HfO2 on the Ga-terminated GaAs(001) surface, mean line of the regular Ga atoms inside the GaAs in a stack by r2SCAN ΔSCF on HSE06 geometries (remark: one small model of the interface) → difference of the Ga 2p binding energy from that of gaseous GaCl3 (the solid's counted from the valence band maximum of GaAs, and the gas's from the vacuum level) -9.38 eV
Al2O3-covered Al0.25Ga0.75N(0001), mean line of the regular Ga atoms inside the Al0.25Ga0.75N in a stack by HSE06 ΔSCF (remark: one small model of the interface; the glass has partly ordered) → difference of the Ga 2p binding energy from that of gaseous GaCl3 (the solid's counted from the valence band maximum of Al0.25Ga0.75N, and the gas's from the vacuum level) -11.24 eV
Si3N4 on the polar faces of GaN, mean line of the regular Ga atoms inside the GaN in a stack by r2SCAN ΔSCF on HSE06 geometries (remark: one small model of the interface) → difference of the Ga 2p binding energy from that of gaseous GaCl3 (the solid's counted from the valence band maximum of GaN, and the gas's from the vacuum level) -10.55 eV